Calculated properties

We ran r2SCAN meta-GGA on Co4Ni in I4/m and found that its maximum local magnetic moment is 1.97 μB, its magnetic polarization J is 1.76 T, its abs((N_↑ − N_↓)/(N_↑ + N_↓)) at EF is 71 % and its energetic preference for ferromagnetism over the lowest-lying alternative ordering is 137 meV per magnetic atom. As measured, Ni0.2Co0.8 (alloy, hcp, P63/mmc) has a saturation magnetisation of 1.635 T. When tetragonal N1 Ta2 Zr1 in P4/nmm is calculated with r2SCAN meta-GGA, the elongation of the equilibrium crystal habit is 1, the ECS flatness is 1.128, the proportion of the equilibrium particle surface occupied by the dominant facet type is 31 %, the area-weighted mean surface energy from the Wulff construction is 2.28 J/m2, the 5 nm particle formation energy is -0.656 eV/atom and the degree of sphericity of the equilibrium crystal habit is 0.91.